Simulation summary

According to PET-OMAD-S (machine-learned potential), cesium rubidium copper arsenide (Cs3RbCu2As2) in Pm, no. 6 has an average volume per atom of 32.6 Å³/atom.
According to r2SCAN+SOC, potassium actinium scandium selenide (K2AcScSe4) in P2/m, no. 10 has an average volume per atom of 30.5 Å³/atom.